Calculated properties

- O-deficient site (V_O) with 2 H added, close to the a-HfO2/a-InGa3Zn2O8 interface, 5.8 Å from interface 1 on the amorphous HfO2 side: HSE (remark: one site in one model; a metastable level; the passivant doesn't stay bonded at the defect; this method missed its lab check) Et − Ev (+3/+2), a-InGa3Zn2O8 1.54 eV
- V_O near the a-Al2O3/a-InGa3Zn2O8 interface, z = 3.0 Å into a-Al2O3 (z = 0 at interface 1), bonding neighbors: 3 Al: TASK (remark: one site in one model; a metastable level in HSE06; a nearby site is lower; a lower state of another sort isn't counted; a lower structure may be missing; the same calculation in HSE06 missed its lab check) Et − Ev (+2/+1), a-InGa3Zn2O8 2.36 eV